Within rVV10, iron tantalum niobium sulfide (FeTaNbS₆) (space group P1, #1) (remark: doubtful) is found to have a hole effective mass (harmonic mean over directions) of 2.528 mₑ.
The (100) surface of Cd2SnGeAs4 (space group I-42m) (14.7 Å film) was studied in GAM, where its valence band maximum below the vacuum level equals 4.72 eV.
Within HSE03, the (001) surface plane of orthorhombic YPdAl (3.8 Å film) is found to have a workfunction of 2.84 eV.
Within GGA-PBEsol, a Fe atom occupying a Mn lattice site in Mn-Rh-Co-Ga compound MnRhCoGa (space group F4̄3m, #216) (1 in 8) is found to have a lattice parameter a of 5.821 angstrom, a ⟨dNN⟩ (dopant site, 8-fold coordination) of 2.506 angstrom and a relative variation of the volume per atom of 0.025 %.
the Sr-Pt-In compound SrPt₄In (space group F4̄3m, #216) was studied in HSE, where its density of states within about 0.4 eV of the Fermi energy equals 0.278 states/eV per atom.
An Al atom occupying a Ga lattice site in Ba-Mg-Ga compound Ba₂Mg₂Ga (space group P1̄, #2) (1 in 6) was studied in optB88-vdW, where its density of states within about 0.4 eV of the Fermi energy equals 0.677 states/eV per atom.
A Si atom occupying a Cr lattice site in 211 MAX phase chromium aluminum carbide (1 in 16) was studied in TM (remark: doubtful), where its density of states within about 0.4 eV of the Fermi energy equals 0.619 states/eV per atom, its electron spin polarization in an energy window around EF equals 14.78 %, its net spin magnetic moment per cell equals 8.388 μB and its max. atomic spin moment ms equals 1.565 μB.
A Cd atom occupying a Pd lattice site (next to 4 Hf and 8 Pd) in Sc-Hf-Pd compound ScHfPd₆ (space group P4/mmm, #123) (1 in 24) was studied in HSE (remark: doubtful: the average over energy may be far from the value at the Fermi level itself, and can even change the other way), where its density of states within about 0.4 eV of the Fermi energy equals 0.126 states/eV per atom.
A neutral H interstitial in Y2ScN3 (space group Cmc21) (36-atom cell, from the pure elements) was studied in MACE-MPA-0 (machine-learned potential) (remark: doubtful), where its formation energy equals 0.19 eV.
Al₂NP (space group P1, #1) was studied in r²SCAN, where its average volume per atom equals 14.7 A^3/atom.
Neutral H in an interstitial position in francium copper fluoride (Fr₂CuF₆) (space group Fm3̄m, #225) (36-atom cell) was studied in r²SCAN (remark: doubtful: the cells may differ in a second way, such as a distortion that only some of them made, so their differences needn't come from the stated change), where its density of states within about 0.4 eV of the Fermi energy equals 0.262 states/eV per atom.
Sn substituting for Ga in Sr2RuGa6 (space group P-3) (1 in 18) was studied in vdW-DF2, where its density of states within about 0.4 eV of the Fermi energy equals 0.467 states/eV per atom.
A Ru atom occupying an Al lattice site (4-fold site) in brownmillerite-type dicalcium aluminate (1 in 8) was studied in r²SCAN, where its substitution energy E_sub equals 7.58 eV.
Within PBEsol+DMFT, a neutral Sc-on-Mn antisite in ScMnFe2C (space group P4/mmm) (40-atom cell) is found to have a maximum PM-phase persistent d-shell moment of 1.425 μB and a largest equal-time local magnetic moment of any d shell of 2.273 μB.
Within r²SCAN, neutral H in an interstitial position in lanthanum iron gallium germanide (La₃FeGa₃Ge₂) (space group P31m, #157) (27-atom cell, from the pure elements) (remark: doubtful: the cells may be in different spin or electronic states, so their differences needn't come from the stated change) is found to have a formation energy of -0.97 eV.
A neutral N-on-C antisite (site 1 of 2) in HfTi7C2N2 (space group Pmm2) (36-atom cell) was studied in r²SCAN, where its density of states within about 0.4 eV of the Fermi energy equals 0.519 states/eV per atom.